formula, symmetry, method, remark, mixing enthalpy with respect to P21/m CoNi₂Si₃ and P21/m CoPt₂Si₃ [meV/atom]
Co2Ni3PtSi6, Pm, rSCAN, doubtful: it includes the strain energy of another functional's geometry, 13.43